Task: estimate the DD-PBE0 on HSE06 geometries result for a carbon–chlorine defect pair (C_O–Cl_O) in α-aluminum oxide (charge 0, spin 1/2, about C1 symmetry, nucleus: Al with 3 O at 1.76 to 1.87 Å, 1 C at 1.97 Å and 1 Cl at 2.19 Å, 1.97 Å from the atom with the most spin).
Answer: ²⁷Al quadrupolar coupling constant 11.6 MHz and N↑ − N↓ in the atom's Voronoi cell 0.023 electrons

Q: What does ωB97X-D3(BJ) give for an intermediate of the gas-phase silylation Hf(N(CH3)2)4 + SiH2Cl2 → Hf(N(CH3)2)3(SiHCl2) + HN(CH3)2 (singlet, whose only reacting bonds are the old Hf-N and the new H-N)?
A: The Hf–N distance (bond broken in the reaction) is 2.45 Å, the Mayer bond order of the Hf–N bond broken in the reaction is 0.35, the H–Si distance (bond broken in the reaction) is 3.05 Å, the Mayer bond order of the H–Si bond broken in the reaction is 0.00, the Hf-Si bond distance (bond that forms during the reaction) is 3.24 Å and the MBO(Hf–Si) for the bond formed during the reaction is 0.19.

Q: What does DFT (PBEsol) give for randomly placed Zn atoms on W sites in W (tungsten) [Im-3m, no. 229] (12.0 per 100 lattice sites)?
A: The typical nearest-neighbor distance d(Zn–Zn) is 2.93 Å, the typical distance d(Zn–W) to the closest W atom is 2.71 Å and the typical nearest-neighbor distance d(W–W) is 2.67 Å.

Task: estimate the optB88-vdW//rev-vdW-DF2 result for Ti(N(CH3)2)2Cl2 adsorbed on Al-terminated γ-TiAl(110) precovered with 5.8 C2H5 per nm² (1.37 nm² cell) (remark: the same calculation in rev-vdW-DF2 missed its lab check on clean surfaces; the surface itself rearranges; may include a further rebuilding of the surface; it binds differently on the clean surface).
Answer: change in adsorption energy relative to the clean surface (positive = weaker binding) 1.60 eV

Q: What does r2SCAN on HSE06 geometries give for a manganese–nitrogen defect pair (Mn_Ga–N_i) in wurtzite gallium(III) nitride (charge 0, spin 5/2, about C1 symmetry, nucleus: Ga with 4 N at 1.85 to 1.92 Å, 3.62 Å from the atom with the most spin) (remark: a state with opposed spins is lower; not HSE06's ground state; the isotropic part lacks core polarization; in a test radical the isotropic part was over 25% off the all-electron value)?
A: The ⁶⁹Ga isotropic hyperfine coupling is -20.0 MHz and the Ga-69 dipolar hyperfine constant A_dip (A∥ = A_iso + 2A_dip) is -1.32 MHz.

Task: estimate the HSE06-D3(BJ)//r2SCAN+rVV10 with a ωB97M-V cluster correction result for the etch step (*O)SiF2(CH3) + HCl(g) → *OH + SiClF2(CH3)(g) (HCl breaking the last Si-O back bond) on (101)-oriented α-cristobalite SiO2 with 4.9 single surface silanol groups per square nanometer (1.63 nm² cell) (remark: not checked against measurements).
Answer: adsorption energy ΔE_ads of the unreacted species (more negative = more strongly bound) -0.35 eV, energy of the separated products relative to the separated reactants 0.56 eV, ΔE_rxn from isolated reactants to adsorbed products (before desorption) 0.18 eV and energy required to desorb the volatile reaction product 0.39 eV

Task: estimate the RPBE//rev-vdW-DF2 result for the reaction MoH2Cp2* + O* → MoH2(Cp)* + cyclo[CH(O)CHCHCHCH]* on Mo(110) (remark: an adsorbate's ring lies on the surface, and has nearly left its metal).
Answer: E_act vs. separately adsorbed reactants 2.51 eV

Q: What does rev-vdW-DF2 on r2SCAN+rVV10 geometries give for the reaction Si-O + HBr → Si-Br + H-O of one molecule with one Si-O bond in SiOₓ glass (x = 1.75, simulated as Si40O70) (at one 1.65 Å bond picked for a low transition state, with the attacked Si bonded to 3 O and 1 Si, and the leaving O to 2 Si at an angle of 135° to the bond) (remark: the same calculation in r2SCAN+rVV10 missed its lab check on reaction energies; the glass is a bond-switching model)?
A: The reaction energy ΔE referenced to the isolated molecule and the bare glass, negative if favorable is -0.16 eV.

Task: estimate the DFT (PBEsol) result for a Ti vacancy in a stack of amorphous ZrO2 between TiN(001) electrodes with 5.2 more O per nm² (in the electrode's outer plane at interface 1, at a site bonded to 5 N + 1 O, 8.6×10¹³ per cm²) (remark: one site in one model; includes another atom's leaving its site; includes a wider rearrangement of the stack; not checked against measurements).
Answer: formation energy at the electrode's Fermi level against hcp Ti 5.16 eV

Task: estimate the HSE06 on r2SCAN geometries result for an O atom (of a hydroxyl; neighbours Ga at 1.96 Å (which has 5 O), Zn at 2.06 Å (3 O); H at 0.969 Å; 0.97 Å from the defect) at interstitial H (charge -1; as a hydroxyl; nearest metals Zn at 2.5 Å, Ga at 2.5 Å, Ga at 2.6 Å, Zn at 2.9 Å and Ga at 3.1 Å) in amorphous indium gallium zinc oxide with an atomic ratio of In:Ga:Zn = 1:2:1 (remark: such values missed their lab check; a learned potential made the glass; it may ionize in a larger cell; metals trap two of the electrons, and in HSE06 such forms are almost never as stable as charge +1; includes a lasting rearrangement of the glass; the sign means little, as η is near 1).
Answer: ¹⁷O C_Q -6.17 MHz and EFG tensor asymmetry 0.93

Task: estimate the PBEsol on r2SCAN+rVV10 geometries result for a short-circuited CoAl/PbTiO3/CoAl (001) heterostructure with Co-terminated CoAl and with PbTiO3 in the tetragonal P4mm phase (16 cation planes thick, ending in TiO2 below and PbO above, CsCl-type CoAl strained to fit the film, abrupt single-domain model, polarized toward the top interface) (remark: not checked against measurements; carriers spilled into the film in r2SCAN+rVV10, so barriers and fields reflect a pinned band edge, not the interface).
Answer: out-of-plane electric field Ez inside the film (negative if antiparallel to P) -2.8 MV/cm

Task: estimate the HSE06 on r2SCAN+rVV10 geometries result for antipolar orthorhombic (Pbca) HfO2 co-doped with 6.25 cat.% Y and 3.12 cat.% Mo (stress-free, one quasi-random Hf29Y2MoO64 cell) (remark: not checked against measurements).
Answer: theoretical bandgap (counting any defect levels) 3.19 eV

Q: What does r2SCAN meta-GGA give for hexagonal SiC (4H, P6₃mc) with 3.0×10²¹ Se atoms/cm³ occupying 6.25% of the C positions (periodic array of neutral dopants, site beside 4 Si (hexagonal), at the undoped r2SCAN lattice, site symmetry 3m, no spin-orbit coupling) (remark: not checked against measurements; the structure may be peculiar to so small a cell; another form is close in energy, and other methods may prefer it)?
A: The shift of the valence band maximum on doping, referenced to the host atomic cores is 0.200 eV, the unfolded spectral weight of the valence band maximum is 67 % and the percentage contribution of selenium to the valence band maximum (VBM) is 29 %.

Task: estimate the r2SCAN molecular dynamics result for a recoiling O atom in InGaZnO4 (IGZO) (layered, Ga/Zn-ordered structure, axes b < a < c, bonded to 3 In and 1 Zn, 182-atom cell at 0 K, kicked about 3° off [-100], 30° from pointing at a bonded neighbour, on a line that passes 1.1 Å from the In atom 1.9 Å ahead) (remark: this method missed its lab check in oxides; may be off, as a trajectory didn't conserve energy well; the damage is inferred, as a replacement chain ran right across the periodic cell; may depend on the k-points and the cell's size).
Answer: threshold displacement energy for any permanent damage 16.4 eV and displacement threshold energy Ed for creating a Frenkel pair of any atom 16.4 eV

Q: What does ωB97X-D3(BJ) give for the gas-phase abstraction Mo((CH3)3CN)2Cl2 + SiCl3 → Mo((CH3)3CN)2Cl + SiCl4?
A: The entropy change from separated reactants to the transition state on the doublet potential energy surface at 298 K and 1 bar is -189.8 J/(mol K) and the zero-point energy correction to the activation enthalpy from separated reactants (doublet pathway) is 2.1 kJ/mol.

Task: estimate the r2SCAN meta-GGA result for SiGe (F-43m) with a substitutional beryllium concentration of 1.5×10²¹ cm⁻³ (6.25% of the germanium sublattice) (ordered alloy, periodic array of neutral dopants, at the undoped r2SCAN lattice) (remark: not checked against measurements).
Answer: (E_VBM − EF)_SOC − (E_VBM − EF)_noSOC for the rigid-band pristine host with the same number of holes 0.057 eV

Task: estimate the PBEsol on HSE06 geometries result for a germanium–hafnium defect pair (Ge_Al–Hf_Al) in 2H-aluminum nitride (charge +1, spin 1/2, about C1 symmetry, nucleus: Al with 4 N at 1.88 to 1.89 Å, 3.16 Å from the atom with the most spin) (remark: this charge is never the stable one; the isotropic part lacks core polarization).
Answer: isotropic component of the aluminum-27 hyperfine interaction 32.7 MHz and b(²⁷Al) = (A∥ − A_iso)/2 1.90 MHz

Q: What does HSE06-D3(BJ)//r2SCAN+rVV10 with a ωB97M-V cluster correction give for the etch step F2(g) → F (on a further I) + F (on a further I), with none of the surface's bonds parted, and I-I formed (the first reaction of F2 near the Si-Si dimer bond of (*Si)2(*SiI)SiI) on I/Si(100)-(2×1) with I-Si-Si-I dimers (1.18 nm² cell) (remark: not checked against measurements; includes the strain of a crowded layer)?
A: The E_rxn (product minus isolated reactants) is -0.90 eV.

Q: What does r2SCAN meta-GGA give for a silver dopant on a gallium site in CuAu-type InGaAs2 (an ordered alloy, in its lowest form at each charge) (remark: not checked against measurements)?
A: The relaxation volume for q = -1, EF at the VBM is 5.3 Å3, the relaxation volume of the defect with charge -1, electron chemical potential at the CBM is -10.1 Å3, the sensitivity of the defect formation energy to biaxial tensile strain in the (001) plane, charge state -1, electron chemical potential at the VBM is -55 meV/% and the uniaxial-stress strain coefficient of the formation energy along [100], indexed in the tetragonal cell, tensile strain positive, q = -1, Fermi energy at the valence-band edge is -27 meV/%.

Task: estimate the G0W0 from r2SCAN + r2SCAN relaxation energies result for Ru on Ba's site in rhombohedral BaTiO3 [R3m] (remark: less sure for a partly filled d or f shell; the host's gap is unsure; not converged with the cell's size; not checked against measurements).
Answer: charge-state transition level (0/1+) referenced to the VBM 2.61 eV

Task: estimate the r2SCAN meta-GGA result for N on O's site in HfZrO4 [Pc] (on the O site with 2 Hf + 2 Zr neighbours at a mean 2.19 Å, net spin 1 μB at charge +6 and 0 μB at charge +5) (remark: it has rearranged away from the named sites; one charge is never the lowest (negative U); an unsure charge correction; one charge would lose its carrier to a band; a lower structure may be missing; such values missed their lab check).
Answer: emission bandwidth at 0 K for electron capture by a center of charge +6 0.51 eV

Task: estimate the r2SCAN meta-GGA result for an N vacancy with added H near the SiO2/GaN(1-100) interface (0.5 Å into the GaN from interface 1) (remark: one site in one model; includes a wider rearrangement of the stack; its depth differs with its charge; not checked against measurements).
Answer: E_bind(H) w.r.t. H_i 5.7 Å into GaN, positive if bound, EF = E_midgap of GaN 1.53 eV

Q: What does rev-vdW-DF2 on r2SCAN+rVV10 geometries give for the reaction C=C + HCl → C(Cl)-CH of one molecule with one C=C bond in hydrogenated amorphous carbon (a-C:H) with 36% H (modelled as C96H54) (at one 1.32 Å bond picked as typical, with the attacked C bonded to 3 C, and the double bond's other C to 3 C at angles of 116° and 126° to the bond) (remark: the same calculation in r2SCAN+rVV10 missed its lab check on reaction energies; the glass is a bond-switching model)?
A: The reaction energy ΔE referenced to the isolated molecule and the bare glass, negative if favorable is 1.61 eV.

Task: estimate the optB88-vdW on rev-vdW-DF2 geometries result for an ordered monolayer of the carboxylic acid C13H10O2 (R-COOH → RCOO* + ½ H2, R = biphenyl-4-yl) on clean RuAl(110) (3.19 molecules per nm², 2 per cell) (remark: not checked against measurements; r2SCAN+rVV10's magnetism here may be an artefact).
Answer: average reaction energy per adsorbate (uncoated surface and gas as reference, negative = favourable) -2.18 eV